Compound; Symmetry; System; Functional; Average phonon thermal conductivity at room temperature from Boltzmann transport with the PBEsol functional [W/(m K)]
Ce1 Cl2 O4 Y2; I4/mmm; temperature: 300; Boltzmann equation in PBEsol; 5.37